1. CH3CHNCH3* dissociation to CH3CNCH3* and H* on NiSi(010) with mixed Ni/Si termination (indexed with b < a < c): r²SCAN+rVV10//rev-vdW-DF2 (remark: the same calculation in rev-vdW-DF2 missed its lab check) barrier height from the adsorbed reactant to the transition state 0.79 eV, ETS − E(gas-phase reactant) -1.82 eV
2. O interstitial near the amorphous La2O3/amorphous SiO2 interface, 4.8 Å into the amorphous SiO2 from interface 2, bonded to 1 O + 1 Si at charge 0, bonded to 2 Si at charge -2: r2SCAN (remark: one site in one model; a metastable level in HSE06; the same calculation in HSE06 missed its lab check) thermodynamic transition level ε(0/-1) relative to the valence band maximum of amorphous La2O3 0.87 eV
3. Al2SbAs (P-4m2, No. 115), substitutional sodium impurity at the aluminum site, an ordered alloy: HSE06 (remark: may be too deep) ZPL position for electron capture by a center of charge -1 0.49 eV, reorganisation energy λ for electron capture by a centre of charge -1 0.23 eV, mean phonon energy ħω for electron capture at q = -1 34 meV, lower-bound estimate of the Huang–Rhys parameter S for electron trapping in charge state -1 6.9, classical ΔEb for nonradiative electron capture at charge -1 0.07 eV
4. Mg_i in amorphous La2O3, charge +2, mean over cells: r2SCAN (remark: a learned potential made the glass) Bader charge of Mg at the start of migration 1.73 e, total magnetisation at the starting point of the migration path 0.0 μ_B, closest-atom distance from Mg at the starting site for migration 1.97 angstrom, lattice strain energy of the amorphous network before the migration jump 1.77 eV
5. exchange reaction RhCl3(g) + Si2H6(g) → RhHCl2(g) + SiH3SiH2Cl(g): transition-state theory with Eckart tunneling on CCSD(T)//ωB97X-D3(BJ) (remark: not checked against measurements; in ωB97M-V at 300 °C it's limited by collisions, so only an upper bound; a ground state's spin is unsure; needs a change of spin, so may be far slower; overstated, as the saddle lies below the reactants; a path in another spin may be far faster; its basis overbinds saddles with such heavy atoms, so the barrier is probably too low) log10 of the high-pressure-limit rate constant (cm³ molecule⁻¹ s⁻¹) for the triplet pathway at 100 °C -9.5, log10 of the high-pressure-limit rate constant (cm³ molecule⁻¹ s⁻¹) for the triplet pathway at 200 °C -9.4, log10 of the high-pressure-limit rate constant (cm³ molecule⁻¹ s⁻¹) for the triplet pathway at 300 °C -9.5, log10 of the high-pressure-limit rate constant (cm³ molecule⁻¹ s⁻¹) for the triplet pathway at 400 °C -9.6
6. monoclinic Ga2O3, substitutional lead impurity at the gallium site, charge 0, spin 1/2, on the Ga site with 6 O at a mean 2.00 Å, about Cs symmetry, nucleus: Ga with 6 O at 1.92 to 2.10 Å, 5.49 Å from the atom with the most spin, mean of 2 alike: PBEsol on HSE06 geometries (remark: this charge is never the stable one) e²qQ/h for ⁶⁹Ga 12.4 MHz, N↑ − N↓ in the atom's Voronoi cell 0.001 electrons
7. AbC BcA-stacked parallel CdCl2 bilayer, sites lettered from the bottom, anions in capitals: LDA (remark: not checked against measurements) relative stacking energy (AbC AbC taken as zero) -1.38 meV per unit cell, perpendicular distance between facing atomic planes of neighbouring layers 2.853 angstrom, frequency of the shearing vibration between rigid layers 16.6 cm^-1, layer-breathing phonon frequency with the layers treated as rigid 32.7 cm^-1
8. reaction Rh(CH2CHCHCH2)(Cp)* → Rh(cyclo[CCHCHCHCH])(CH2CHCHCH2)* + H* on Rh(211) precovered with 7.9 NH per nm², 1.78 nm² cell: harmonic transition-state theory on optB88-vdW//rev-vdW-DF2 (remark: the same calculation in rev-vdW-DF2 missed its lab check on clean surfaces' barriers; may be too fast, as any rise to the separated fragments isn't counted) decadic logarithm of the forward rate coefficient in s⁻¹ at 200 °C 3.7, decadic logarithm of the forward rate coefficient in s⁻¹ at 300 °C 5.0, decadic logarithm of the forward rate coefficient in s⁻¹ at 400 °C 6.0, log10 of the reactive sticking probability at 300 °C, assuming no blocking by the layer -2.9
9. RuAl (Pm-3m, No. 221), random substitution of aluminum by tin, 11.8 per 100 lattice sites, or 24% of the Al sites: PBEsol typical spacing from one tin atom to the closest other tin atom 3.10 angstrom, typical dNN(Sn→Al) 3.02 angstrom, typical dNN(Sn→Ru) 2.62 angstrom, typical spacing from one aluminum atom to the closest other aluminum atom 2.97 angstrom, typical dNN(Al→Ru) 2.57 angstrom, typical spacing from one ruthenium atom to the closest other ruthenium atom 2.97 angstrom
10. wurtzite AlN, boron–hafnium defect pair (B_Al–Hf_Al), charge 0, spin 1/2, about C1 symmetry, nucleus: N with 4 Al at 1.89 to 1.92 Å, 3.54 Å from the atom with the most spin: r²SCAN on HSE06 geometries quadrupolar coupling constant CQ for nitrogen-14 0.34 MHz, N↑ − N↓ in the atom's Voronoi cell 0.050 electrons
11. 16-formula-unit rock-salt MgO supercell with 1 Sc_Mg and 1 Li_Mg, lowest arrangement found, stress-free, space group I4/mmm, pseudocubic axes a ≤ b ≤ c: r²SCAN+rVV10 (remark: not checked against measurements) length of lattice vector a 4.200 angstrom, length of lattice vector b 4.200 angstrom, c-axis lattice constant 4.209 angstrom, formula-unit volume 18.56 Å3
12. reaction Ti(CH3CH(CH3)O)4* → Ti(CH3CH(CH3)O)3(CH3C(CH3)O)* + H* on Si-terminated C54-TiSi2(111) precovered with 4.4 I per nm², 1.82 nm² cell: r²SCAN+rVV10//rev-vdW-DF2 (remark: the same calculation in rev-vdW-DF2 missed its lab check on clean surfaces' barriers) barrier height from the adsorbed reactant to the transition state 1.51 eV, ETS − E(gas-phase reactant) 0.68 eV